First-principles data

the (1 0 1) CuAl2-type Ta2Ni surface (without spin polarization) was studied in DFT-r2SCAN, where its surface formation energy equals 3.00 J m⁻².

rhombohedral KPtSb2 [R3m, No. 160] was studied in r²SCAN+rVV10, where its bulk modulus B0 equals 44 GPa.